Calculated properties

Q: What does DFT (PBEsol) give for the (100) surface of As1 La1 Ru2 Si1 (I4mm, #107) (10.5 Å film)?
A: The work function is 4.13 eV.

Task: estimate the SCAN+rVV10 result for a neutral F vacancy defect (v_F) (5-fold site) in F5 Fr2 Zn1 (P4/mmm, #123) (32-atom cell).
Answer: density of states within about 0.4 eV of the Fermi level 0.551 states/eV per atom